{"compound": "HfTaNbVC4", "space_group": "R3m, rhombohedral", "method": "GGA-PBEsol", "volume [Å3/atom]": 10.7}
{"compound": "K2TaSbO6", "space_group": "P4/mmm", "system": "N substituting for O (next to 2 Ta), 8.33% N", "method": "GGA-PBEsol", "net μ_spin per cell [Bohr magnetons]": 1, "largest local magnetic moment (spin contribution) [Bohr magnetons]": 0.532}